gas-phase dissociative ionization e⁻ + Si2H5(NiPr2) → SiH3SiH2N(CH(CH3)2)CHCH3 + CH3⁺ + 2 e⁻, parent molecule: (diisopropylamino)disilane by ωB97M-V//ωB97X-D3(BJ) (remark: not checked against measurements) -> thermodynamic threshold (T = 0 K) 13.13 eV
non-crystalline In–Ga–Zn oxide with [In]:[Ga]:[Zn] = 4:2:3, In atom (bonded to 6 O at 2.09 to 2.45 Å), sample 2, generated by quenching, no defect introduced by r2SCAN meta-GGA (remark: such values missed their lab check, which had only other elements; a learned potential made the glass) -> ¹¹⁵In C_Q 203 MHz, quadrupolar asymmetry 0.71
zinc-blende SiGe, interstitial vanadium, chemically ordered alloy, most stable configuration at every charge state by r2SCAN meta-GGA (remark: the spin is unsure; not checked against measurements) -> relaxation volume in charge state 0 3.9 Å³, formation energy sensitivity to equibiaxial tensile strain in the (001) plane for the defect with charge 0, ∂E$_{form}$/∂ε -27 meV/%, lowest slope of formation energy vs. tensile strain among defect orientations, uniaxial stress along [110], charge 0 -19 meV/%, strain derivative of the defect formation energy for uniaxial stress along [110] (tensile strain positive), charge state 0, maximum over defect orientations -7 meV/%
SiHMe3 adsorbed on Si(100)-(2×1), with one F on each dimer atom, coverage 0.85 per nm², intact by rev-vdW-DF2//r2SCAN+rVV10 (remark: not checked against measurements; at best metastable, as a reacted form is lower in r2SCAN+rVV10) -> adsorption energy (negative if bound) -0.38 eV
polar orthorhombic (Pca21) ZrO2 with Er on 12.5% of the cation sites and compensating vacancies on 3.12% of the O sites, stress-free, one quasi-random Zr28Er4O62 cell by HSE06 hybrid DFT (remark: a more distorted form of the stress-free polar phase is lower) -> average clamped static dielectric constant 24.7, low-frequency dielectric constant along [100], the long axis, at constant strain 20.4, static dielectric constant along b at fixed strain 24.9, static dielectric constant along the polar c axis at fixed strain 28.8
interstitial H near the interface of SiO2 on Si(001) (model 2), 0.1 Å into the Si from interface 2, bonded to 2 Si at charge +1, bonded to 1 Si at charge -1 by HSE06 hybrid DFT (remark: one site in one model; includes a wider rearrangement of the stack; its depth differs with its charge; this method missed its lab check) -> effective correlation energy U_eff at charge state 0 0.10 eV
gaseous LuOF, name: fluorooxolutetium by B2GP-PLYP-D3(BJ)//ωB97X-D3(BJ) (remark: not checked against measurements) -> IP_vert 9.13 eV, IE_ad 8.56 eV, vertical electron affinity EA_v 1.42 eV, AEA 1.54 eV, vertical detachment energy of the anion 1.55 eV
underdense amorphous InGaZnO$_4$ of density 5.53 g/cm³, O atom (neighbours Ga at 1.81 Å (which has 5 O), Zn at 1.92 Å (4 O), Zn at 1.93 Å (4 O); 3.36 Å from the defect) at an O vacancy (charge 0; the missing O was bonded to 2 In and 1 Ga; nearest metals Ga at 1.2 Å, In at 1.8 Å, In at 2.6 Å, Ga at 3.3 Å and Zn at 3.6 Å) by r2SCAN meta-GGA (remark: not checked against measurements; a learned potential made the glass; with the core hole its sign may differ) -> O 1s BE shift (initial state only) vs. mean O BE of the defect-free film -1.11 eV, initial-state O 1s core-level shift (CLS) from the same atom's binding energy in the pristine structure -0.46 eV
the gas-phase dissociation SiFClBrI⁺ → SiFClBr + I⁺ by ωB97M-V//ωB97X-D3(BJ) (remark: not checked against measurements) -> dissociation energy D_0 3.51 eV
neutral Cs atom interacting with a neutral Au atom in vacuum, lowest-energy state found, with respect to the isolated atoms by scalar-relativistic LDA (remark: not checked against measurements) -> E$_{int}$ at R = 0.4 Å 9085.0 eV, E$_{int}$ at R = 0.45 Å 6356.6 eV, E$_{int}$ at R = 0.5 Å 4603.7 eV, E$_{int}$ at R = 0.6 Å 2568.3 eV, E$_{int}$ at R = 0.7 Å 1484.3 eV, E$_{int}$ at R = 0.8 Å 897.0 eV
gaseous Mo(CO)4(CNMe)⁻, doublet, anion of: tetracarbonyl(methyl isocyanide)molybdenum by ωB97X-D3(BJ) -> highest spin population of a single coordinated CO from Hirshfeld analysis 0.19, Hirshfeld spin population on the methyl isocyanide ligand 0.27
the gas-phase dissociation P(tBu)⁺ (rearranged) → P + tBu⁺ by ωB97M-V//ωB97X-D3(BJ) (remark: not checked against measurements; unsure, as CCSD(T) disagrees) -> dissociation energy D_0 2.07 eV
dissociation of adsorbed CH$_3$CC into adsorbed CH$_2$CC and H on the Al/Ni-terminated NiAl(110) surface by harmonic transition-state theory on rev-vdW-DF2 (remark: this method missed its lab check on barriers) -> log10 of the forward rate constant in s⁻¹ at 200 °C -0.5, log10 of the forward rate constant in s⁻¹ at 300 °C 1.7, log10 of the forward rate constant in s⁻¹ at 400 °C 3.3, log10(k$_{rev}$/s⁻¹) at 300 °C, per site at unit coverages 5.9
MoP [P-6m2], freestanding 0.76-nm-diameter nanowire oriented along the [0001] direction, 10 atoms per unit cell, composition Mo$_5$P$_5$ by RPBE on rescaled r2SCAN geometries (remark: this method missed its lab check on elements' work functions) -> Φ 4.16 eV
Lu4B3C4 [P-1], r2SCAN structure, axes a < b < c by HSE06 hybrid DFT -> resistivity-mean free path product ρλ in the constant-λ approximation (from the orientationally averaged conductivity) 26.3 ×10⁻¹⁶ Ω m²
e + CuF(NH$_2$) → F + Cu(NH$_2$)+ + 2e (dissociative ionization, gas phase) by ωB97M-V//ωB97X-D3(BJ) (remark: not checked against measurements; the double hybrid and the other functionals disagree) -> thermodynamic threshold (T = 0 K) 12.10 eV
gaseous SnCl2(OMe), name: dichloro(methoxo)tin by binary-encounter-Bethe (BEB) theory on Hartree-Fock orbitals with an ωB97M-V threshold (remark: not checked against measurements) -> peak total electron-impact ionisation cross-section 13.5 Å², electron impact energy at maximum σ$_{ion}$ 73 eV
the gas-phase dissociative ionization e⁻ + PH(NMe2) → P(NMe2)⁺ + H + 2 e⁻ by CCSD(T)//ωB97X-D3(BJ) (remark: not checked against measurements) -> thermodynamic threshold (T = 0 K) 9.95 eV
gaseous Zn, name: zinc atom by ωB97M-V//ωB97X-D3(BJ) (remark: not checked against measurements) -> IE_ad 9.43 eV
SiH$_3$OC(CH$_3$)(CHC(CH$_3$)(O))(ads) → acac(ads) + SiH$_3$(ads) on CoSi$_2$(110) (Co/Si-terminated), acac: acetylacetonate by optB88-vdW//rev-vdW-DF2 (remark: the same calculation in rev-vdW-DF2 missed its lab check; it probably has a faster way to split) -> apparent activation energy relative to the gas-phase reactant -0.98 eV
the gas-phase reaction W(CO)5(py) → W(CO)5 + pyridine, py: pyridine by ωB97M(2)//PBE0-D3(BJ) (remark: this method missed its lab check) -> bond dissociation energy at 298 K (as an enthalpy) 168.8 kJ/mol
bare Rh(111), O atom (bonded to H and C, and to Rh of the surface) of intact adsorbed CF3COOH, coverage 1.01 per nm² by RPBE ΔSCF on r2SCAN+rVV10 geometries (remark: not checked against measurements) -> O 1s CLS with the bare substrate's work function added, vs. gaseous CF$_3$COOH (O site bonded to H and C) -3.85 eV
gas-phase dissociative ionization e⁻ + Al(SiMe3)Cl → Al(SiMe3)⁺ + Cl + 2 e⁻ by CCSD(T)//ωB97X-D3(BJ) (remark: not checked against measurements) -> thermodynamic threshold (T = 0 K) 10.60 eV
CHC(O)O adsorbed on Ir(211) by RPBE//rev-vdW-DF2 (remark: the same calculation in rev-vdW-DF2 missed its lab check) -> energy of formation from CH$_4$(g), H$_2$O(g) and H$_2$(g) 3.80 eV